Computed values

Calculations on the (100) surface of PbPo in Fm-3m (atoms: as cut, against: InP) with band alignment in G0W0 (on r²SCAN's bands) yield a G₀W₀ ionisation potential (IP) of 5.09 eV, a G0W0 electron affinity of 4.36 eV, a conduction-band discontinuity ΔEC with respect to InP (one-shot GW) of 0.17 eV, a hole barrier height Φh from InP (G0W0) of -0.89 eV and a limiting energy barrier from InP calculated with one-shot GW of -0.89 eV.

Calculations on the (100) surface of SbTeSe2 in P1, No. 1 with band alignment in G0W0 (on r²SCAN's bands) (remark: a learned potential puts a cut that couldn't be used 0.09 J/m² lower) yield a G₀W₀ ionisation potential (IP) of 5.66 eV and an electron affinity χ of the lowest-energy surface from G_0W_0 of 5.01 eV.

Calculations on the (0001) surface of As2Te2Se in R-3m, No. 166 with band alignment in G0W0 (on r²SCAN's bands) yield a G₀W₀ ionisation potential (IP) of 5.25 eV and a G0W0 electron affinity of 4.54 eV.

With band alignment in G0W0 (on r²SCAN's bands), we obtain for the (110) surface of B3 magnesium sulphide (atoms: as cut) a G₀W₀ ionisation potential (IP) of 7.07 eV and a G0W0 electron affinity of 1.47 eV.

Calculations on the (001) surface of Ruddlesden–Popper Zr2Ba3O7 with band alignment in G0W0 (on r²SCAN's bands) yield a G₀W₀ ionisation potential (IP) of 5.20 eV and a G0W0 electron affinity of -0.02 eV.

With band alignment in G0W0 (on r²SCAN's bands), we obtain for the (110) surface of BiTlO3 in Pna21, No. 33 a G₀W₀ ionisation potential (IP) of 6.29 eV and a G0W0 electron affinity of 3.96 eV.

Measurements on CdSe (P63mc) find an electron affinity of 4.95 eV (approximate value). Measurements on CdSe (phase not stated) find an ionisation energy of 6.62 eV (single crystal, (110) face, 1x1 surface). Calculations on the (110) surface of zincblende cadmium selenide in F-43m, No. 216 with band alignment in G0W0 (on r²SCAN's bands) yield a G₀W₀ ionisation potential (IP) of 6.81 eV and an electron affinity χ of the lowest-energy surface from G_0W_0 of 5.07 eV.

With band alignment in G0W0 (on r²SCAN's bands), we obtain for the (001) surface of Bi2OS2 in P4/nmm, No. 129 a G₀W₀ ionisation potential (IP) of 6.04 eV and a G0W0 electron affinity of 4.68 eV.

With band alignment in G0W0 (on r²SCAN's bands), we obtain for the (110) surface of NaGaTe2 in I4/mcm (remark: about 1.6 eV more on a face of like energy) a G₀W₀ ionisation potential (IP) of 4.74 eV, a G0W0 electron affinity of 3.49 eV and an E(O2/H2O) − E_VBM (G0W0, pH 7) of -0.51 eV.

Calculations on the (100) surface of Ba3CaZr4O12 in I4mm with band alignment in G0W0 (on r²SCAN's bands) (remark: from the mean of two faces 1.5 eV apart) yield a G₀W₀ ionisation potential (IP) of 5.91 eV and an electron affinity χ of the lowest-energy surface from G_0W_0 of 0.66 eV.

Calculations on the (100) surface of cadmium orthogermanate (Cd2GeO4) in Pnma, No. 62 (atoms: as cut) with band alignment in G0W0 (on r²SCAN's bands) yield a G₀W₀ ionisation potential (IP) of 7.37 eV and a G0W0 electron affinity of 3.75 eV.

Calculations on the (100) surface of lanthanum stannate (La2Sn2O7) in Fd-3m, No. 227 with band alignment in G0W0 (on r²SCAN's bands) yield a G₀W₀ ionisation potential (IP) of 5.93 eV and a G0W0 electron affinity of 0.95 eV.

With band alignment in G0W0 (on r²SCAN's bands), we obtain for the (001) surface of rubidium tungstate (Rb2WO4) in C2/m, No. 12 (remark: about 1.8 eV less on a face of like energy) a G₀W₀ ionisation potential (IP) of 8.35 eV and an electron affinity χ of the lowest-energy surface from G_0W_0 of 0.95 eV.

With G0W0 from r²SCAN, with the vacuum from r²SCAN, we obtain for the (010) surface of forsterite (magnesium orthosilicate) a G₀W₀ ionisation potential (IP) of 9.08 eV and a G0W0 electron affinity of 0.68 eV.

With band alignment in G0W0 (on r²SCAN's bands), we obtain for the (110) surface of chalcopyrite magnesium germanium arsenide a G₀W₀ ionisation potential (IP) of 5.82 eV and an electron affinity χ of the lowest-energy surface from G_0W_0 of 4.23 eV.

Calculations on the (0001) surface of NaBC in P63/mmc, No. 194 with band alignment in G0W0 (on r²SCAN's bands) yield a G₀W₀ ionisation potential (IP) of 3.87 eV and an electron affinity χ of the lowest-energy surface from G_0W_0 of 1.84 eV.

Calculations on the (100) surface of SrCaSn in Pnma with band alignment in G0W0 (on r²SCAN's bands) (remark: about 0.9 eV more on a face of like energy) yield a G₀W₀ ionisation potential (IP) of 2.72 eV, a G0W0 electron affinity of 1.96 eV, an Ev(InP) − Ev (G0W0, lowest-energy facet) of -3.27 eV and a limiting energy barrier from InP calculated with one-shot GW of -3.27 eV.

With band alignment in G0W0 (on r²SCAN's bands), we obtain for the (310) surface of Bi2GeO5 in Cmc21, No. 36 a G₀W₀ ionisation potential (IP) of 7.75 eV and an electron affinity χ of the lowest-energy surface from G_0W_0 of 3.60 eV.

Calculations on the (0001) surface of InSiTe3 in P-31m, No. 162 with band alignment in G0W0 (on r²SCAN's bands) yield a G₀W₀ ionisation potential (IP) of 6.01 eV and a G0W0 electron affinity of 4.94 eV.

With band alignment in G0W0 (on r²SCAN's bands), we obtain for the (010) surface of Al2ZnGeN4 in Pmn21, No. 31 (remark: about 0.6 eV less on a face of like energy) a G₀W₀ ionisation potential (IP) of 7.63 eV and an electron affinity χ of the lowest-energy surface from G_0W_0 of 2.72 eV.

Calculations on the (001) surface of Ca11C2N10 in P42/mnm, No. 136 (atoms: as cut) with G0W0 from r²SCAN, with the vacuum from r²SCAN yield a G₀W₀ ionisation potential (IP) of 4.35 eV and a G0W0 electron affinity of 2.37 eV.

Calculations on the (100) surface of Ca(SCN)2 in C2/c with G0W0 from r²SCAN, with the vacuum from r²SCAN yield a G₀W₀ ionisation potential (IP) of 8.19 eV and a G0W0 electron affinity of 2.13 eV.

With band alignment in G0W0 (on r²SCAN's bands), we obtain for the (111) surface of CsAlO2 in Fd-3m (remark: from the mean of two faces 1.7 eV apart; about 0.7 eV less on a face of like energy) a G₀W₀ ionisation potential (IP) of 6.29 eV and an electron affinity χ of the lowest-energy surface from G_0W_0 of -1.20 eV.

With band alignment in G0W0 (on r²SCAN's bands), we obtain for the (11-20) surface of GaScO3 in P63cm, No. 185 a G₀W₀ ionisation potential (IP) of 8.03 eV and an electron affinity χ of the lowest-energy surface from G_0W_0 of 2.46 eV.

With band alignment in G0W0 (on r²SCAN's bands), we obtain for the (110) surface of Pb2IBrF2 in P4mm, No. 99 a G₀W₀ ionisation potential (IP) of 7.43 eV and an electron affinity χ of the lowest-energy surface from G_0W_0 of 3.62 eV.

Calculations on the (110) surface of Ta2NdO6F in Imma, No. 74 with band alignment in G0W0 (on r²SCAN's bands) (remark: about 0.5 eV more on a face of like energy; 4f levels left out) yield a G₀W₀ ionisation potential (IP) of 8.59 eV, a G0W0 electron affinity of 3.40 eV and an E(O2/H2O) − E_VBM (G0W0, pH 7) of 3.34 eV.

Calculations on the (010) surface of BiSrO2Cl in Cmcm, No. 63 with band alignment in G0W0 (on r²SCAN's bands) yield a G₀W₀ ionisation potential (IP) of 7.31 eV and an electron affinity χ of the lowest-energy surface from G_0W_0 of 2.01 eV.

Calculations on the (011) surface of Ge2SiS6 in Ibam with band alignment in G0W0 (on r²SCAN's bands) yield a G₀W₀ ionisation potential (IP) of 7.52 eV, a G0W0 electron affinity of 4.24 eV, a one-shot GW hole barrier ΔEv from TiO2 (rutile) of -0.66 eV, a minimum band offset relative to rutile TiO2 (G0W0) of -0.66 eV and a G0W0 conduction band offset at the most stable surface relative to rutile TiO2 of 0.55 eV.

Calculations on the (111) surface of AcH3 in Fm-3m (atoms: as cut, against: InP) with band alignment in G0W0 (on r²SCAN's bands) yield a G₀W₀ ionisation potential (IP) of 4.69 eV, a G0W0 electron affinity of 2.87 eV, a conduction-band discontinuity ΔEC with respect to InP (one-shot GW) of 1.66 eV, a hole barrier height Φh from InP (G0W0) of -1.29 eV and a limiting energy barrier from InP calculated with one-shot GW of -1.29 eV.

With band alignment in G0W0 (on r²SCAN's bands), we obtain for the (10-11) surface of CaAg2Se2 in P-3m1 (atoms: as cut) a G₀W₀ ionisation potential (IP) of 4.98 eV and a G0W0 electron affinity of 3.31 eV.

Calculations on the (10-1) surface of Ba2SiTe4 in P21/m with band alignment in G0W0 (on r²SCAN's bands) yield a G₀W₀ ionisation potential (IP) of 5.01 eV and a G0W0 electron affinity of 2.67 eV.

Calculations on the (010) surface of Tl3AsSe4 in Pnma, No. 62 with band alignment in G0W0 (on r²SCAN's bands) yield a G₀W₀ ionisation potential (IP) of 5.52 eV and an electron affinity χ of the lowest-energy surface from G_0W_0 of 3.88 eV.